Simulation summary

amorphous HfO2 with 6.7 OH per nm², reaction Hf(NEtMe)4 → HfC12H32N4(H)* (in which the surface's O-H bond parts, with what it took from the surface in brackets; Hf(NEtMe)4 = tetrakis(ethylmethylamido)hafnium) at a full inhibitor layer of bis(dimethylamino)dimethylsilane (bound by SiMe2(NMe2)2 + H* → SiC4H12N* + C2H7N; 1.7 per nm²), 1.19 nm² cell by r2SCAN+rVV10 (remark: not checked against measurements; one patch of a glass that a learned potential made) => transition-state energy relative to the separated reactants -0.48 eV, TS energy on the inhibited surface relative to that on the uninhibited surface, each at its best site 1.13 eV
clean Ru(0001), reaction [C2H3O2]* + Ru(acac)3 → acac* + [C2H3O2]Ru(acac)2* (Ru(acac)3 = tris(acetylacetonato)ruthenium) at a full inhibitor layer of acetic acid (bound by AcOH → C2H3O2* + ½ H2; 7.6 per nm²), less one molecule per cell,, supercell area of 1.57 nm² by rev-vdW-DF2//r2SCAN+rVV10 (remark: not checked against measurements; from a constrained structure, not a true saddle; its electronic state is in doubt) => transition-state energy relative to the separated reactants 5.29 eV, energy barrier with respect to the adsorbed state 6.22 eV